Simulation summary

fluorinated rutile SnO<sub>2</sub>(110) (9.3 F/nm²), ligand transfer F* + Sn(acac)2 → acac* + SnF(acac), which hands acac to a top Sn atom (originally bonded to 5 O and 1 F), 1.29 nm² cell / RPBE//r2SCAN+rVV10 (remark: not checked against measurements; sensitive to the slab's thickness) / reaction energy (from the separated reactants to the separated products): 0.61 eV / reaction energy (from the separated reactants to the adsorbed products, before desorption): 1.33 eV / desorption energy of the gaseous product: -0.72 eV
the reaction Al(N(CH3)2)* + H* → Al* + HN(CH3)2* on Al-terminated D023-ZrAl3(110) / harmonic transition-state theory on RPBE//rev-vdW-DF2 (remark: the saddle is only one stage's, and another may be higher; DFT didn't follow the whole path) / log10 of the forward rate constant in s⁻¹ (200 °C, per site at unit coverages): -0.4 / log10 of the forward rate constant in s⁻¹ (300 °C, per site at unit coverages): 2.2 / log10 of the forward rate constant in s⁻¹ (400 °C, per site at unit coverages): 4.1 / log10 of the backward rate constant in s⁻¹ (300 °C, per site at unit coverages): 1.6
gaseous RhH, name: rhodium monohydride / binary-encounter-Bethe (BEB) theory on G0W0 levels//ωB97X-D3(BJ) (remark: not checked against measurements) / peak total electron-impact ionization cross section: 7.79 Å² / electron energy at the peak of the ionization cross section: 69 eV
4H-SiC, complex of a C vacancy and a substitutional Ge impurity at the Si site (VC–GeSi), on the hexagonal site of Si and the quasi-cubic site of C, net spin 0 μB at charge 0 and 1 μB at charge -1, in a metastable form at charge -1 / r2SCAN + one-dimensional multiphonon theory with HSE06 coupling (remark: such values missed their lab check badly, and real capture can be far faster) / direct multiphonon capture cross-section at 300 K (electron capture at charge 0): 2.9e-16 cm²
regular-density glassy SiO<sub>2</sub> (structure created by bond switching), reaction Si-O + HCl → Si-Cl + H-O of one molecule with one Si-O bond, at one 1.64 Å bond picked for a low transition state, with the attacked Si bonded to 4 O, and the leaving O to 2 Si at an angle of 113° to the bond / r2SCAN+rVV10 (remark: not checked against measurements; the glass is a bond-switching model) / energy of the molecule beside the bond before it reacts (relative to the free gas and the empty glass): -0.33 eV
wurtzite GaN, complex of an interstitial F atom and a substitutional Sn impurity at the Ga site (F<sub>i</sub>–Sn<sub>Ga</sub>), charge 0, Cs symmetry, local vibrational mode: the 4th highest of 6, mainly a stretch of Sn-F, in a phonon gap / r2SCAN meta-GGA / share of the mode's kinetic energy (on an N 2.48 Å from the defect's F, the higher in share of 2 such): 0.03 / share of the mode's kinetic energy (on an N 2.48 Å from the defect's F, the lower in share of 2 such): 0.02 / angle of the motion from the c axis (for the defect's F): 70 degrees
2H-MoS<sub>2</sub> (P6<sub>3</sub>/mmc, No. 194), substitutional I impurity at the S site (IS) / HSE06 hybrid DFT (remark: this method missed its lab check) / lowest stable charge: 0.00 e
BP (F-43m) with O on 6.25% of the P sites (2.7×10²¹ cm⁻³), periodic array of neutral dopants, at the undoped r2SCAN lattice, site symmetry 3m, no spin-orbit coupling / LAK on r2SCAN geometries (remark: not checked against measurements) / computed mean energy of the majority-spin impurity band in the gap (above the valence band edge): 0.88 eV / computed bottom of the majority-spin impurity band in the gap (above the valence band edge): 0.74 eV / computed top of the majority-spin impurity band in the gap (above the valence band edge): 0.99 eV / filling of the majority-spin impurity band in the gap: 100 % / share on O of the majority-spin impurity band in the gap: 7 % / share on O's neighbors of the majority-spin impurity band in the gap: 45 %
amorphous In-Zn mixed oxide with a molar In-to-Zn ratio of 1:3, O atom (bonded to 3 Zn; to 4 Zn without the defect; 3.19 Å from the defect) at an O vacancy holding two H (charge 0; as two H on metals; the missing O was bonded to 4 Zn; nearest metals Zn at 1.7 Å, Zn at 2.0 Å, Zn at 2.5 Å, Zn at 3.1 Å and Zn at 3.4 Å) / r2SCAN meta-GGA (remark: such values missed their lab check; a learned potential made the glass; includes a lasting rearrangement of the glass) / quadrupole coupling C_Q of ¹⁷O: 4.97 MHz / field-gradient asymmetry η: 0.33
In-Ga-Zn oxide (amorphous, 2:3:1 metal atomic ratio), O atom (bonded to 3 In and 1 Ga; 3.38 Å from the defect) at interstitial H (charge -1; as a hydroxyl; nearest metals Ga at 2.5 Å, In at 2.7 Å, In at 2.8 Å, In at 3.0 Å and Ga at 3.0 Å) / r2SCAN meta-GGA (remark: such values missed their lab check; a learned potential made the glass; it may ionize in a larger cell; metals trap two of the electrons, and in HSE06 such forms are almost never as stable as charge +1) / quadrupole coupling C_Q of ¹⁷O: -3.40 MHz / field-gradient asymmetry η: 0.63
Rh(hfac)(CO)<sub>2</sub>* → Rh(CF<sub>3</sub>C(O)CC(CF<sub>3</sub>)O)(CO)<sub>2</sub>* + H* on Rh(211) + 5.6 O/nm², 1.78 nm² cell, hfac: hexafluoroacetylacetonate / harmonic transition-state theory on optB88-vdW//rev-vdW-DF2 (remark: the same calculation in rev-vdW-DF2 missed its lab check on clean surfaces' barriers; may be too fast, as any rise to the separated fragments isn't counted) / log10 of the forward rate constant in s⁻¹ (200 °C): -1.4 / log10 of the forward rate constant in s⁻¹ (300 °C): 1.1 / log10 of the forward rate constant in s⁻¹ (400 °C): 2.9 / log10 of the reaction probability per collision from the gas (300 °C, if the layer doesn't block it): 0.0
pristine monoclinic HfO<sub>2</sub>(001), C atom (bonded to H, O and 2 C) of intact adsorbed iPrOH, coverage 0.95 per nm² / PBEsol ΔSCF on r2SCAN+rVV10 geometries (remark: its lab check passed, but had no case like this; the surface is metastable, as it has a lower form; at best metastable, as a reacted form is lower; a bond of the surface opens) / core-level C 1s binding energy (from the vacuum level of the adsorbate-free surface, calibrated to one measured line): 292.66 eV